First-principles data

With DFT (r2SCAN), we obtain for the (01-1) surface of Cd27Be6Ga2S35 (P1) an E_surf of 0.58 J/m².
Calculations on the (001) surface of Ba3SiO (Pnma) with r²SCAN+rVV10 yield an E_surf of 0.36 J/m².
With r²SCAN+rVV10, we obtain for the (1-10) surface of SbAs7O20 (P1) an E_surf of 1.12 J/m².
Calculations on the (211) facet of Pt8Zr3Sc4 (Pm-3m) with DFT (r2SCAN) yield an E_surf of 1.36 J/m².